## NiSi, slab cut parallel to the (001) plane, ≈8-Å-thick layer
PBE results
density of states within about 0.2 eV of the Fermi level: 0.524 states/eV per atom

## α-Ti
PBE results
density of states within about 0.2 eV of the Fermi level: 1.083 states/eV per atom
mean Fermi velocity: 2.727 10⁵ m/s

## TaS₂ (R3̄m, rhombohedral)
LDA results
density of states within about 0.2 eV of the Fermi level: 0.535 states/eV per atom

## Sn₂Si₃CGe₄(010) slab (Imm2, orthorhombic), 6.0 Å thin film
r2SCAN results
density of states within about 0.2 eV of the Fermi level: 0.384 states/eV per atom

## 4H-NbSe2 (P-6m2), sheet, 5 layers
PBE+D3(BJ) results
density of states within about 0.2 eV of the Fermi level: 0.867 states/eV per atom

## Ti4O5 (I4/m), (100) surface, 13.3 Å film
PBE results
density of states within about 0.2 eV of the Fermi level: 0.449 states/eV per atom

## PtPd2Hg (C2/m), (010) surface, 4.4 Å film
vdW-DF-C09 results
density of states within about 0.2 eV of the Fermi level: 1.327 states/eV per atom

## TiNbO4 (I-4m2), (100) surface, 5.9 Å film
PBE results
density of states within about 0.2 eV of the Fermi level: 0.319 states/eV per atom
spin polarisation near the Fermi level: 24.87 %
largest spin moment on one atom: 0.306 μB